Calculated properties

LAK on r2SCAN geometries run on low-density amorphous InGaZnO₄ (5.53 g/cm³), Zn atom (bonded to 4 O; 2.36 Å from the defect) at interstitial H (charge -1; as a hydroxyl; nearest metals Zn at 2.4 Å, Zn at 2.4 Å, Ga at 2.5 Å, In at 2.9 Å and Ga at 2.9 Å) (remark: such values missed their lab check; a learned potential made the glass; metals trap two of the electrons, and in HSE06 such forms are almost never as stable as charge +1; includes a lasting rearrangement of the glass) finished: quadrupole coupling C_Q of ⁶⁷Zn = 30.1 MHz